Calculated properties

According to r²SCAN, F_Cl (3-fold site) in Mn₃Na₂Cl₈ (space group R3̄m) (1/16 substitution) has a net spin magnetic moment per cell of 30 μB and a max. atomic spin moment ms of 4.558 μB.